DFT results

With r²SCAN, we obtain for Al3MoHf4 (#123) a states at Fermi level with spin-orbit coupling of 0.52 per eV per atom.
Calculations on CuCs2F5 (#123) with r²SCAN yield a mean electron effective mass of 3.10 m_e.